the TiGe (001) surface (Cmcm) (16.5 Å thick layer) was studied in r2SCAN, where its average nearest-neighbor distance equals 2.561 Å, its extent of the slab's atomic coordinates along the surface normal equals 15.11 Å and its shortest interatomic distance d_min equals 2.526 Å.